First-principles data

DFT-r2SCAN predicts that the strontium nickel plutonium nitride SrNiPu2N4 [No. 63] has a calculated energy gap of 0.00 eV.